Calculated properties

r2SCAN gives KGaSe2 (space group C2/c) (+0.8% biaxial strain in the (001) plane) a longest distance from K to its first shell of neighbours of 3.556 Å and a strain normal to the (001) plane of -0.273 %.

r2SCAN predicts that K2NaH2F (space group Cm) (+1.2% biaxial strain in the (001) plane) has a longest distance from K to its first shell of neighbours of 2.848 Å and a strain normal to the (001) plane of -0.554 %.

r2SCAN gives K2PtS2 (space group Cmc21, No. 36) (pressurized to 1 GPa) a longest distance from K to its first shell of neighbours of 4.156 Å and a change in volume of -2.509 %.

r2SCAN predicts that orthorhombic perovskite KNbO3 has a longest distance from K to its first shell of neighbours of 2.999 Å.